Calculated properties

Mg at the symmetric [1-210] tilt grain boundary with (10-11) boundary plane in hcp Ru, solute at its minimum-energy site, area per solute 0.66 nm² by DFT-r2SCAN -> shortest Mg-Ru distance from the solute 2.65 Å, Bader charge of the Mg solute 1.60 e, Voronoi volume of the Mg solute 14.8 Å³